α-quartz SiO2 (P3221), Al on Si's site next to C on O's site, charge +3, atom: O with 1 C at 1.12 Å, part of the defect / DFT-r2SCAN / QTAIM atomic charge of O in the ground state: -1.03 e / Δq_Bader(O) relative to the pristine bulk: 0.59 e
amorphous InGaZnO4, O atom (bonded to 2 In and 1 Ga at 1.87 to 2.22 Å), defect-free, quenched sample 8 / HSE06 on r²SCAN geometries (remark: such values missed their lab check; a learned potential made the glass) / ¹⁷O C_Q: 5.14 MHz